DFT results

When the gas-phase oxidative addition Ru(chd)(CO)2 + HBr → RuH(chd)Br(CO)2 (chd: 1,3-cyclohexadiene) is calculated with ωB97X-D3(BJ), the Hirshfeld charge on the Ru in the first reactant is 0.30 e, the Br-H distance (reacting bond in the second reactant) is 1.42 Å, the Br-H Mayer bond order (reacting bond in the second reactant) is 0.99 and the Hirshfeld charge on the Br in the second reactant is -0.10 e.